First-principles data

## SiH2I2* → SiH2I* + I* step on NbSi2(10-12) with Si termination and 5.2 I per nm² preadsorbed, 1.53 nm² of surface per periodic cell
harmonic transition-state theory on rev-vdW-DF2 results
remark: this method missed its lab check on clean surfaces' barriers; the surface itself rearranges; an adsorbed state may be short-lived; a lower path, on which other bonds change too, may exist
log10 of the backward rate constant in s⁻¹ (300 °C, per site at unit coverages): -4.1

## wet-chemical scission of the organosilicate low-k model compound Si(CH3)(OH)2–OSi(OH)3 at its Si–O bond by OH⁻ plus N(CH3)4⁺ in aqueous medium, extra explicit H2O: 3, etchant: 1 mol/L, preassociated, mechanism: associative
ωB97M-V/SMD//B3LYP-D4 results
remark: this method missed its lab check
gas-phase electronic part of the Gibbs energy barrier at 25 °C: 59.2 kJ/mol
continuum solvation part of the Gibbs energy barrier at 25 °C: 1.9 kJ/mol
zero-point part of the Gibbs energy barrier at 25 °C: 1.0 kJ/mol
thermal enthalpy part of the Gibbs energy barrier at 25 °C: -1.8 kJ/mol
entropic (-TΔS) part of the Gibbs energy barrier at 25 °C: 4.5 kJ/mol